Calculated properties

Task: estimate the r2SCAN ΔSCF on r2SCAN+rVV10 geometries result for a surface Ti atom (bonded to 6 Si, and to N of the adsorbate; 0.1 Å below the adsorbate-free surface's top heavy atom) beside reacted NO (split into N (on Si and Ti) and O (on Si and Ti)) on clean C54-TiSi2(001) (coverage 0.64 × 10¹⁴ cm⁻²) (remark: its lab check passed, but had no case like this; the thin slab distorts; the surface is metastable, as it has a lower form; its calibration, in a metal, may not carry over; other products may be lower).
Answer: core-level Ti 2p3/2 binding energy (from the Fermi level, calibrated to one measured line) 453.91 eV

Q: What does PBEsol ΔSCF on r2SCAN+rVV10 geometries give for a surface Ti atom (bonded to 5 N, and to As of the adsorbate; 0.1 Å below the adsorbate-free surface's top heavy atom) beside intact adsorbed AsH3 on clean TiN(100) (coverage 0.86 × 10¹⁴ cm⁻²) (remark: its lab check passed, but had no case like this; its calibration, in a metal, may not carry over)?
A: The core-level Ti 2p3/2 binding energy (from the Fermi level, calibrated to one measured line) is 454.77 eV.